r2SCAN on r2SCAN+rVV10 geometries run on Mo(110), with half a layer of O in threefold hollows (2×1), adsorbed product of the step N2H4 → NHNH2* + H* (N2H4 dissociates at a bond to H), coverage 0.89 per nm² (remark: the product may have lower forms) finished: Φ (with adsorbate) = 4.33 eV
r2SCAN on r2SCAN+rVV10 geometries run on Ru(0001) with 1 ML of H in fcc sites, reacted F2 (split into HF (with H from the slab, with no bond to the surface) and F (on Ru)), coverage 0.99 per nm² (remark: other products may be lower) finished: Φ (with adsorbate) = 5.70 eV
r2SCAN on r2SCAN+rVV10 geometries run on bare NiSi (010) substrate (Pnma axes, b < a, c), intact adsorbed NF3, coverage 0.89 per nm² (remark: the thin slab distorts; the surface is metastable, as it has a lower form; at best metastable, as a reacted form is lower) finished: Φ (with adsorbate) = 4.57 eV
r2SCAN on r2SCAN+rVV10 geometries run on bare Ir(111), reacted H2S (split into S (on Ir) and 2 × H (on Ir)), coverage 0.98 per nm² (remark: other products may be lower) finished: Φ (with adsorbate) = 5.35 eV
r2SCAN on r2SCAN+rVV10 geometries run on bare RuAl(110), reacted GaEt3 (split into C2H5Ga (on Al and Ru) and 2 × C2H5 (on Ru)), coverage 1.00 per nm² (remark: other products may be lower) finished: Φ (with adsorbate) = 3.67 eV
r2SCAN on r2SCAN+rVV10 geometries run on bare NiAl(110), intact adsorbed HfCp(NMe2)3, coverage 1.08 per nm² finished: Φ (with adsorbate) = 3.04 eV
r2SCAN on r2SCAN+rVV10 geometries run on clean (100) surface of TiN, intact adsorbed AlCl3, coverage 0.86 per nm² finished: Φ (with adsorbate) = 3.55 eV
r2SCAN on r2SCAN+rVV10 geometries run on bare Rh(111), reacted SiH2I2 (split into SiH (on Rh), H (on Rh) and 2 × I (on Rh)), coverage 1.01 per nm² (remark: other products may be lower) finished: Φ (with adsorbate) = 4.56 eV
r2SCAN on r2SCAN+rVV10 geometries run on pristine (001) facet of C54-type TiSi2, reacted ClF3 (split into Cl (on Ti) and 3 × F (on Ti)), coverage 0.64 per nm² (remark: the thin slab distorts; the surface is metastable, as it has a lower form; other products may be lower) finished: Φ (with adsorbate) = 4.94 eV